We ran RPBE on the Pt₆LaSrP₂(112) surface (P2/m) and found that its RPBE-calculated oxygen adsorption energy ΔE_O* is 0.18 eV, its CO adsorption energy using the revised PBE functional of Hammer, Hansen and Nørskov is -1.05 eV and its relative adsorption energy E_ad(O) − E_ad(CO) at the RPBE level is 1.24 eV.

When a neutral vacant tin site (VSn) in SnGe₂Si (I4̄2d) is calculated with r2SCAN, the ΔM_tot per vacancy is 0.00 Bohr magnetons.